Computed values

Calculations on magnesite (magnesium carbonate) in R-3c (biaxially strained by -0.75% in the (0001) plane) with HSE06@PBE yield a computed smallest direct gap of 7.650 eV.
Calculations on InGaAl3Sb5 in R3m with AK13 yield a computed smallest direct gap of 0.759 eV.
With evGW0@r²SCAN, we obtain for ordered In0.2Al0.8Sb in I-4 (at the lattice parameters of GaAl4Sb5) a computed smallest direct gap of 2.291 eV.
Calculations on KNaSe6At2 in R3 with HSE06 yield a computed smallest direct gap of 1.863 eV.
Measurements on SnSe2 (CdI2 type, P-3m1) find a smallest direct gap of 1.97 eV (single crystal, 77 K, allowed direct transitions, optical absorption edge). Calculations on tin(IV) selenide in R-3m with r²SCAN+rVV10 yield a computed smallest direct gap of 0.800 eV.
As measured, unstrained CaO (NaCl type, Fm-3m) has a smallest direct gap of 6.88 eV (single crystal, 2 K, direct gap at X point). With HSE06, we obtain for lime (CaO) (biaxially strained by +1% in the (110) plane) a computed smallest direct gap of 5.649 eV.
With SCAN, we obtain for GaAl2P2Sb in I-4m2 (pressurized to 1 GPa) a computed smallest direct gap of 1.358 eV.
Calculations on Ga2AlP3 in Pmm2 with r2SCAN yield a computed smallest direct gap of 1.919 eV.